DFT results

A C atom (in C5H13InNO; bonded to 2 H and 2 C) of the adsorbed product of the step O-InMe(dmp)* + H2O → O-In(OH)(dmp)* + CH4 (earlier: InMe2(dmp) binds at O-H and loses Me as CH4; dmp = 3-dimethylaminopropyl) on hydroxylated (0001) surface of wurtzite ZnO with 5.6 bridging OH groups per nm² (coverage 0.92 per nm²) was studied in r2SCAN on r2SCAN+rVV10 geometries (remark: the slab has an unscreened polarization field; the product may have lower forms), where its Q_Bader of C (ground state) equals 0.04 e, its Q_Bader of C (final state, incl. core-hole charge) equals -1.07 e and its number of electrons gained by the adsorbate on core-hole formation from Bader analysis, which overestimates the charge transfer equals 0.17.

A C atom (bonded to 3 H and O; one of 4 alike) of intact adsorbed Hf(OMe)4 on amorphous Si2N2O with 1.7 NH2, 3.4 OH and 3.4 NH per nm² (coverage 0.85 per nm²) was studied in r2SCAN on r2SCAN+rVV10 geometries (remark: one small patch, and a learned potential made the glass; the surface is metastable, as it has a lower form), where its Q_Bader of C (ground state) equals 0.49 e, its Q_Bader of C (final state, incl. core-hole charge) equals -0.56 e, its number of electrons gained by the adsorbate on core-hole formation from Bader analysis, which overestimates the charge transfer equals 0.08 and its initial-state ΔBE(C 1s) range across like atoms (max − min) equals 0.28 eV.

A C atom (in C6H14NSi; bonded to 3 H and C; one of 4 alike) of reacted SiH3(NiPr2) (split into C6H14NSi (on Pd) and 3 × H (on Pd)) on clean Pd(111) surface (coverage 0.95 per nm²) was studied in r2SCAN on r2SCAN+rVV10 geometries (remark: other products may be lower), where its Q_Bader of C (ground state) equals 0.02 e and its initial-state ΔBE(C 1s) range across like atoms (max − min) equals 0.14 eV.

A C atom (in a molecule with no bond to the surface; bonded to 3 H and Si; one of 3 alike) of intact adsorbed SiMe3F on a-SiO2 with OH coverage of 4.1 nm⁻² (coverage 0.69 per nm²) was studied in r2SCAN on r2SCAN+rVV10 geometries (remark: one small patch, and a learned potential made the glass; the surface is metastable, as it has a lower form), where its Q_Bader of C (ground state) equals -0.78 e, its Q_Bader of C (final state, incl. core-hole charge) equals -1.44 e, its number of electrons gained by the adsorbate on core-hole formation from Bader analysis, which overestimates the charge transfer equals 0.05 and its initial-state ΔBE(C 1s) range across like atoms (max − min) equals 0.07 eV.

Within r2SCAN on r2SCAN+rVV10 geometries, a C atom (bonded to H, O and 2 C) of intact adsorbed AlMe2(OiPr) on clean Al(111) surface (coverage 0.91 per nm²) is found to have a Q_Bader of C (ground state) of 0.49 e, a Q_Bader of C (final state, incl. core-hole charge) of -0.60 e and a number of electrons gained by the adsorbate on core-hole formation from Bader analysis, which overestimates the charge transfer of 0.61.

Within r2SCAN on r2SCAN+rVV10 geometries, a C atom (bonded to O and 2 C, and to O of the surface) of intact adsorbed hexafluoroacetylacetone (enol) on pristine hexagonal La2O3(0001) (coverage 0.83 per nm²) (remark: a little less sure, as it converged slowly) is found to have a Q_Bader of C (final state, incl. core-hole charge) of -0.01 e and a number of electrons gained by the adsorbate on core-hole formation from Bader analysis, which overestimates the charge transfer of 0.65.

Within r²SCAN, an added C atom (bonded to 1 Al at 1.89 Å and 4 Mo at 2.01 to 2.34 Å; 0.9 Å outside the electrode's outer plane) at C on O's site (0.9 Å outside the electrode's outer plane) in a stack of amorphous Al2O3 sandwiched between Mo(110) electrodes with 6.2 additional O atoms/nm² (remark: one small model of the interface; the stack has a lower, rebuilt form; includes a wider rearrangement of the stack; atoms move off their sites) is found to have a topological (Bader) charge of C in the ground state of -1.82 e.

A C atom (in C3H8N; bonded to 2 H, N and C) of the adsorbed product of the step Zr(NEtMe)4 → Zr(NEtMe)3* + NEtMe* on clean TiN(100) slab (coverage 0.86 per nm²) was studied in r2SCAN on r2SCAN+rVV10 geometries (remark: the product may have lower forms; the hole is probably overscreened in this small cell), where its Q_Bader of C (final state, incl. core-hole charge) equals -0.70 e and its number of electrons gained by the adsorbate on core-hole formation from Bader analysis, which overestimates the charge transfer equals 0.61.

Within r2SCAN on r2SCAN+rVV10 geometries, a C atom (in C13H17HfO; bonded to 3 H and C; one of 2 alike) of reacted Hf(MeCp)2Me(OMe) (split into C13H17ClHfO (with Cl from the slab, with no bond to the surface) and CH3 (on Si)) on Si(100)-(2×1), with one Cl on each dimer atom (coverage 0.42 per nm²) (remark: other products may be lower) is found to have a Q_Bader of C (ground state) of 0.13 e, a Q_Bader of C (final state, incl. core-hole charge) of -1.10 e, a number of electrons gained by the adsorbate on core-hole formation from Bader analysis, which overestimates the charge transfer of 0.06 and an initial-state ΔBE(C 1s) range across like atoms (max − min) of 0.18 eV.

Within r²SCAN, a phosphorus–carbon defect pair (P_Si–C_Si) in 4H-SiC in P63mc, #186 (4H polytype, charge -1, on the Si site with 4 C at 1.88 to 1.89 Å) is found to have an atoms-in-molecules (AIM) charge of one carbon atom 1.5 Å from the defect's center of -2.46 e, an atoms-in-molecules (AIM) charge of one carbon atom 1.9 Å from the defect's center of -0.29 e, a C Bader charge averaged over 2 atoms located 2.1 Å from the center of the defect of -2.06 e, a C Bader charge averaged over 2 atoms located 2.5 Å from the center of the defect of -2.49 e, a Si Bader charge averaged over 2 atoms located 2.8 Å from the center of the defect of 2.75 e and an atoms-in-molecules (AIM) charge of one carbon atom 2.9 Å from the defect's center of -2.05 e.

Within r2SCAN on r2SCAN+rVV10 geometries, a C atom (bonded to H and 2 C) of intact adsorbed acetylacetone (enol) on clean anatase TiO2(101) (coverage 0.86 per nm²) is found to have a Q_Bader of C (ground state) of 0.03 e, a Q_Bader of C (final state, incl. core-hole charge) of -1.25 e and a number of electrons gained by the adsorbate on core-hole formation from Bader analysis, which overestimates the charge transfer of 0.11.

Within r2SCAN on r2SCAN+rVV10 geometries, a C atom (in C3H10NSi; bonded to 3 H and Si; one of 3 alike) of reacted SiMe3(NHSiMe3) (split into C3H9Si (on Si) and C3H10NSi (on Si)) on clean (010)-oriented NiSi surface (Pnma convention, b shorter than a and c) (coverage 0.44 per nm²) (remark: the thin slab distorts; the surface is metastable, as it has a lower form; other products may be lower; a charge-transfer final state, so the main line may lie higher) is found to have a Q_Bader of C (final state, incl. core-hole charge) of -1.39 e and a number of electrons gained by the adsorbate on core-hole formation from Bader analysis, which overestimates the charge transfer of 0.44.

A C atom (in C5H13AlO; bonded to H, O and 2 C) of reacted AlMe2(OiPr) (turned into C5H14AlO2 (with OH from the slab, on Si)) on Si0.5Ge0.5(100) with every Si–Ge dimer saturated by OH (on Si) and H (on Ge), adjacent dimers in a row oppositely oriented (coverage 0.82 per nm²) was studied in r2SCAN on r2SCAN+rVV10 geometries (remark: one random arrangement of the alloy; other products may be lower), where its Q_Bader of C (ground state) equals 0.37 e.

Within r2SCAN on r2SCAN+rVV10 geometries, a C atom (in C6H14N; bonded to 3 H and C; one of 4 alike) of the adsorbed product of the step SiH3(NiPr2) → SiH3* + NiPr2* on bare GaAs(110) (coverage 0.74 per nm²) (remark: the product may have lower forms) is found to have a Q_Bader of C (ground state) of -0.01 e, a Q_Bader of C (final state, incl. core-hole charge) of -1.09 e, a number of electrons gained by the adsorbate on core-hole formation from Bader analysis, which overestimates the charge transfer of 0.21 and an initial-state ΔBE(C 1s) range across like atoms (max − min) of 0.18 eV.

A C atom (in C2H3O2; bonded to 3 H and C) of the adsorbed product of the step OH* + AcOH → OAc* + H2O on hydroxylated β-Ga2O3(010) surface with 5.8 terminal and 5.8 bridging OH groups per nm² (coverage 0.73 per nm²) was studied in r2SCAN on r2SCAN+rVV10 geometries (remark: the product may have lower forms), where its Q_Bader of C (ground state) equals 0.01 e, its Q_Bader of C (final state, incl. core-hole charge) equals -1.14 e and its number of electrons gained by the adsorbate on core-hole formation from Bader analysis, which overestimates the charge transfer equals 0.12.

Within r2SCAN on r2SCAN+rVV10 geometries, a surface C atom (bonded to 3 C, and to O of the adsorbate; 0.1 Å above the adsorbate-free surface's top heavy atom) beside intact adsorbed acetic acid on symmetrically dimerized bare diamond(100)(2×1) surface (coverage 0.99 per nm²) (remark: a lower magnetic state wasn't used; at best metastable, as a reacted form is lower) is found to have a Q_Bader of C (ground state) of 0.52 e and a Q_Bader of C (final state, incl. core-hole charge) of -0.48 e.

A C atom (bonded to 3 H and C; one of 2 alike) of intact adsorbed acetylacetone (enol) on clean In2O3(111) (bixbyite, space group Ia-3) (coverage 0.56 per nm²) was studied in r2SCAN on r2SCAN+rVV10 geometries (remark: at best metastable, as a reacted form is lower), where its Q_Bader of C (ground state) equals 0.00 e, its Q_Bader of C (final state, incl. core-hole charge) equals -1.10 e, its number of electrons gained by the adsorbate on core-hole formation from Bader analysis, which overestimates the charge transfer equals 0.20 and its initial-state ΔBE(C 1s) range across like atoms (max − min) equals 0.26 eV.

A C atom (bonded to 3 H and Si; one of 3 alike) of intact adsorbed SiMe3Cl on F/a-HfO2 at 6.7 F atoms nm⁻² (coverage 0.84 per nm²) was studied in r2SCAN on r2SCAN+rVV10 geometries (remark: one small patch, and a learned potential made the glass; the surface is metastable, as it has a lower form), where its Q_Bader of C (ground state) equals -0.70 e, its Q_Bader of C (final state, incl. core-hole charge) equals -1.40 e, its number of electrons gained by the adsorbate on core-hole formation from Bader analysis, which overestimates the charge transfer equals 0.06 and its initial-state ΔBE(C 1s) range across like atoms (max − min) equals 0.46 eV.

A C atom (in CH3Al; bonded to 3 H and Al) of the adsorbed product of the step AlMe2* → AlMe* + Me* (earlier: AlMe3 monomer dissociates at its bond to Me) on clean (100) surface of germanium with p(2×2) ordering of buckled dimers (coverage 0.78 per nm²) was studied in r2SCAN on r2SCAN+rVV10 geometries (remark: the product may have lower forms), where its Q_Bader of C (ground state) equals -0.73 e, its Q_Bader of C (final state, incl. core-hole charge) equals -1.43 e and its number of electrons gained by the adsorbate on core-hole formation from Bader analysis, which overestimates the charge transfer equals 0.39.

A C atom (bonded to H, 2 C and Mo, and to Ru of the surface; C-C 1.47 Å, C-Mo 2.41 Å, C-surface Ru 2.25 Å) of intact adsorbed Mo(C6H6)2 on clean Ru(0001) surface (coverage 0.99 per nm²) was studied in r2SCAN on r2SCAN+rVV10 geometries (remark: partly dissociated, with a bond stretched by over 18%; at best metastable, as a reacted form is lower), where its Q_Bader of C (ground state) equals -0.26 e, its Q_Bader of C (final state, incl. core-hole charge) equals -1.21 e and its number of electrons gained by the adsorbate on core-hole formation from Bader analysis, which overestimates the charge transfer equals 0.94.

Within r2SCAN on r2SCAN+rVV10 geometries, a C atom (in C2H5Ga; bonded to 2 H, C and Ga) of the adsorbed product of the step O-H* + O-GaEt2* → (O)2GaEt* + C2H6 (earlier: GaEt3 binds at O-H and loses Et as C2H6) on rutile SnO2(110) bearing terminal and bridging OH at 4.7 and 4.7 nm⁻² respectively (coverage 0.78 per nm²) (remark: the product may have lower forms) is found to have a Q_Bader of C (ground state) of -0.25 e, a Q_Bader of C (final state, incl. core-hole charge) of -1.15 e and a number of electrons gained by the adsorbate on core-hole formation from Bader analysis, which overestimates the charge transfer of 0.24.

Within r2SCAN on r2SCAN+rVV10 geometries, a C atom (in C6H18N3Ti; bonded to 3 H and N; C-N 1.47 Å; one of 5 alike) of the adsorbed product of the step Ti(NMe2)4 → Ti(NMe2)3* + NMe2* on clean AlN(10-10) slab (coverage 1.08 per nm²) (remark: the product may have lower forms) is found to have a Q_Bader of C (ground state) of 0.30 e, a Q_Bader of C (final state, incl. core-hole charge) of -0.80 e, a number of electrons gained by the adsorbate on core-hole formation from Bader analysis, which overestimates the charge transfer of 0.19 and an initial-state ΔBE(C 1s) range across like atoms (max − min) of 0.16 eV.

Within r2SCAN on r2SCAN+rVV10 geometries, a C atom (bonded to O and 2 C; one of 2 alike) of intact adsorbed Ru(acac)3 on clean Mo(110) surface (coverage 0.65 per nm²) (remark: partly dissociated, with a bond stretched by over 18%; at best metastable, as a reacted form is lower) is found to have a Q_Bader of C (ground state) of 0.76 e and an initial-state ΔBE(C 1s) range across like atoms (max − min) of 0.06 eV.

A C atom (in C2H6N; bonded to 3 H and N; one of 4 alike) of the adsorbed product of the step Ti(NMe2)3* → Ti(NMe2)2* + NMe2* (earlier: Ti(NMe2)4 dissociates at its bond to NMe2) on bare W(110) (coverage 0.88 per nm²) was studied in r2SCAN on r2SCAN+rVV10 geometries (remark: the product may have lower forms), where its Q_Bader of C (ground state) equals 0.35 e, its Q_Bader of C (final state, incl. core-hole charge) equals -0.75 e, its number of electrons gained by the adsorbate on core-hole formation from Bader analysis, which overestimates the charge transfer equals 0.56 and its initial-state ΔBE(C 1s) range across like atoms (max − min) equals 0.12 eV.